Calculated properties

compound, symmetry, case, functional, remark, highest Γ-point phonon frequency [1/cm]
Cs3TeO4F, P-43m, -, PBEsol+D4, without LO-TO splitting, 770
Mg-Sc-Fe compound Mg3Sc2Fe, P4/mmm, -, GGA-PBEsol, without LO-TO splitting, 289
V3C2N, Immm, "+1.5% biaxial strain in (001), no Poisson relaxation", GFN1-xTB (tight binding), without LO-TO splitting, 494
magnesium hafnium titanium nitride Mg3HfTi2N6, C2/m, -, r²SCAN, without LO-TO splitting, 707
Al-Y-Ga compound AlY4Ga3, P4/mmm, -, GGA-PBEsol, without LO-TO splitting, 264
Ti, P6/mmm, +1.2% uniaxial strain along [1-100], GGA-PBEsol, without LO-TO splitting, 223
tin monocarbide, P42/mnm, under uniaxial strain of +0.5% in the [001] direction, GGA-PBEsol, without LO-TO splitting, 679
AuCuIn2Te4, I-4, -, BEEF-vdW, without LO-TO splitting, 156
Ni-Pd compound Ni3Pd, Pm-3m, in the unit cell of Ni3Fe, r²SCAN, without LO-TO splitting, 323
indium mercury bismuth arsenide InHgBi2As2, Pm, in the unit cell of CdHgBi2As2, r²SCAN, doubtful: this method may have relaxed the cell to another structure than the given one; without LO-TO splitting, 155
Al5SbAs4, Immm, -, SevenNet-0 (machine-learned potential), without LO-TO splitting, 268
L12 CdPt3, -, -, AM05, "doubtful: differences from other cells or methods may come from unequal k-meshes, smearings or other settings; without LO-TO splitting", 197